Calculated properties

When a Ga atom (bonded to 5 O; 3.67 Å from the defect) at interstitial H (charge -1; as a hydroxyl; nearest metals In at 2.6 Å, Zn at 2.6 Å, Ga at 3.0 Å, Ga at 3.0 Å and Ga at 3.1 Å) in low-density amorphous InGaZnO₄ (5.24 g/cm³) is calculated with r2SCAN (remark: such values missed their lab check; a learned potential made the glass; metals trap two of the electrons, and in HSE06 such forms are almost never as stable as charge +1), the nuclear quadrupole coupling constant C_Q of ⁷¹Ga is 18.5 MHz and the η (EFG) is 0.16.